Calculated properties

ScTi8O6 [P2/m, monoclinic] by DFT-r2SCAN => bulk modulus K 178 GPa